First-principles data

W-site P in amorphous W<sub>64</sub>B<sub>20</sub>N<sub>16</sub> (mean over sites) was studied in r2SCAN meta-GGA (remark: a learned potential made the glass), where its Bader charge on the P atom equals -0.56 e, its volume enclosed by the zero-flux surfaces around P equals 13.9 Å3, its magnetic moment of the phosphorus atom, m(P) equals 0 μ_B and its separation of the phosphorus atom from its closest neighbor equals 2.10 angstrom.
P trapped at a vacancy of Hf in HfN in Fm-3m (P next to 1 N) was studied in r2SCAN meta-GGA, where its Bader charge on P equals -0.12 e and its phosphorus atomic volume V from Bader partitioning equals 15.2 Å3.